Computed values

Compound; Symmetry; Method; Remark; Magnetization M [μ_B/atom]
ErThCo; P21/m, No. 11; DFT-r2SCAN; 4f moments left out; 0.00